wurtzite GaN [P63mc], Mg on Ga's site next to Mn on Ga's site, charge -1, spin 2, about Cs symmetry, nucleus: Ga with 4 N at 1.92 to 1.96 Å, 3.21 Å from the atom with the most spin, mean of 2 alike
functional: DD-PBE0 on HSE06 geometries
⁶⁹Ga quadrupolar coupling constant C_Q: -10.8 MHz
atomic spin population (Voronoi partitioning): 0.008 electrons